{"compound": "Mg3PtPd2Zn3 intermetallic", "space_group": "P-62m", "system": "V_Mg^{×}, 27-atom supercell, referenced to the pure elements", "method": "MACE-MPA-0 (machine-learned potential)", "formation enthalpy [eV]": 1.26}
{"compound": "Ba2Au3Zn4Sn intermetallic", "space_group": "P-4m2", "system": "V_Zn^{×} (site 3 of 3), 30-atom supercell, referenced to the pure elements", "method": "DFT-r2SCAN", "formation enthalpy [eV]": 0.55}